Computed values

Crystal	Space group	Case	Theory	Remark	Result
monoclinic HfO₂	-	S_O–Mg_Hf center, charge +1, spin 1/2, on the O site with 3 Hf at a mean 2.08 Å, about C1 symmetry, nucleus: O with 3 Hf at 2.10 to 2.18 Å and 1 Mg at 2.13 Å, 2.92 Å from the atom with the most spin	r2SCAN on HSE06 geometries	this charge is never the stable one; in a test radical the isotropic part was over 25% off the all-electron value	isotropic ¹⁷O hyperfine coupling a -9.04 MHz; axial ¹⁷O hyperfine coupling b (A∥ = a + 2b) -3.81 MHz
sapphire (Al₂O₃)	-	Y_Al–La_Al center, charge +2, spin 1, about C1 symmetry, nucleus: O with 3 Al at 1.87 to 2.01 Å and 1 O at 2.11 Å, with the most spin	DD-PBE0 on HSE06 geometries	-	isotropic ¹⁷O hyperfine coupling a -32.1 MHz; axial ¹⁷O hyperfine coupling b (A∥ = a + 2b) -50.2 MHz; quadrupole coupling eQVzz/h of ¹⁷O -10.4 MHz; net spin on the atom (in its Voronoi cell) 0.615 electrons
monoclinic ZrO₂	#14	point defect Pb_Zr, charge -1, spin 1/2, about C1 symmetry, nucleus: O with 2 Zr at 2.03 to 2.06 Å and 1 Pb at 2.30 Å, 2.3 Å from the atom with the most spin	DD-PBE0 on HSE06 geometries	this charge is never the stable one	isotropic ¹⁷O hyperfine coupling a -20.6 MHz; axial ¹⁷O hyperfine coupling b (A∥ = a + 2b) -9.88 MHz; net spin on the atom (in its Voronoi cell) 0.061 electrons
hafnium zirconium oxide (HfZrO₄)	#7	point defect Mn_Hf, polar orthorhombic phase, Hf and Zr in alternate (001) planes, charge -1, spin 2, about C1 symmetry, nucleus: O with 1 Mn at 1.93 Å, 1 Hf at 2.14 Å and 1 Zr at 2.19 Å, 1.93 Å from the atom with the most spin	PBEsol on HSE06 geometries	-	isotropic ¹⁷O hyperfine coupling a 0.20 MHz; axial ¹⁷O hyperfine coupling b (A∥ = a + 2b) 2.10 MHz; quadrupole coupling eQVzz/h of ¹⁷O -3.36 MHz; net spin on the atom (in its Voronoi cell) 0.040 electrons